Computed values

rhombohedral GaAlO$_3$ (R-3), $\mathrm{Pb_{Al}}$, substituted fraction x = 1/8
functional: revTPSS
remark: doubtful: it includes the strain energy of another functional's geometry
energy of substitution: 8.1 eV

tetragonal Mg$_2$SnSiN$_4$ (I-4), (1 0 0) surface, 9.4 Å thick
functional: HSE
E$_{vac}$ − E$_{CBM}$: 5.1 eV

monoclinic B$_4$N$_3$P (Cm)
functional: GFN1-xTB (tight binding)
near-Fermi-level density of states (DOS, window half-width ≈ 0.4 eV): 0.153 states/eV per atom

gamma-titanium aluminide (P4/mmm)
functional: GGA-PBEsol
near-Fermi-level density of states (DOS, window half-width ≈ 0.2 eV): 0.928 states/eV per atom
⟨v$_F$⟩: 3.607 10⁵ m/s

MgZnSe2 (R3m)
functional: GGA-PBEsol
cell parameter a: 4.082 Å
c lattice constant: 20.13 Å
crystal density: 4.247 g/cm^3
mean nearest-neighbour distance: 2.472 Å
minimum distance between any two atoms: 2.438 Å

hexagonal LaYH$_6$O$_6$ (P-6), neutral $\mathrm{Li_{i}}$, 28 atoms per supercell
functional: GGA-PBE
total magnetic moment per cell: 1 Bohr magnetons
largest local magnetic moment (spin contribution): 0.115 Bohr magnetons

monoclinic Ge$_2$SiN$_4$ (P2$_1$/m), (0 1 0) surface, 4.6 Å thick
functional: GGA-PBE
E$_{vac}$ − E$_{VBM}$: 6.0 eV

rhombohedral Li$_6$SbAs (R-3m), neutral $\mathrm{V_{As}}$, 32 atoms per supercell, pure elements as reference
functional: MACE-MPA-0 (machine-learned potential)
E$_{form}$: 3.5 eV

rhombohedral ScInN$_2$ (R-3m)
functional: HSE
calculated band gap: 2.2 eV

cubic Sr$_4$Te$_3$S (Pm-3m)
functional: PBEsol+D3
calculated max. energy gap near E$_F$: 2.095 eV
calculated HOMO-LUMO gap: 2.095 eV

MoSTe, neutral $\mathrm{V_{Mo}}$ in a sheet, in-plane strain ε$_{xx}$ = ε$_{yy}$ = +1%, 36 atoms per cell
functional: GGA-PBE
remark: doubtful
E$_{vac}$ − E$_{VBM}$: 4.4 eV

CsSnI2Br perovskite (P4/mmm)
functional: rSCAN
direction-averaged hole mass m$_h$ (harmonic mean): 0.051 m₀

rhombohedral PbSnSSe (R3m), (11-20) surface, 6.3 Å thick
functional: vdW-DF-cx
calculated minimum direct band gap: 0.651 eV

tetragonal LaOs$_2$Si$_2$ (I4/mmm), (1 0 0) surface, 4.2 Å thick
functional: r²SCAN
mean nearest-neighbour distance: 2.532 Å
slab thickness between the outermost nuclei: 2.636 Å
minimum distance between any two atoms: 2.459 Å

antimony, film, in (0001) orientation,, ≈15 Å thick, Sb → As substitution at the outermost Sb sites
functional: DFT-LDA
near-Fermi-level density of states (DOS, window half-width ≈ 0.2 eV): 0.161 states/eV per atom

MnZnOS (P3m1), (11-20) surface, 7.3 Å film
functional: GGA-PBE
E$_{vac}$ − E$_{VBM}$: 4.5 eV